Calculated properties

| crystal | case | functional | remark | passivation reaction energy (negative if exothermic) exchanging atoms with orthorhombic S8 and H2 molecules (Fermi level at mid-gap of amorphous InGaZnO4) [eV] | defect passivation energy using H$_{2}$S precursor, 1/2 H$_{2}$ released, mid-gap Fermi level of amorphous InGaZnO$_{4}$ (negative = energy released) [eV] |
|---|---|---|---|---|---|
| O vacancy plus added SH near the interface between amorphous Al$_{2}$O$_{3}$ and the amorphous InGaZnO$_{4}$ beneath it | at a depth of 0.6 Å in amorphous Al$_{2}$O$_{3}$ from interface 1 | r2SCAN | one site in one model; a lower structure may be missing; the passivant doesn't stay bonded at the defect; not checked against measurements | 1.10 | 1.38 |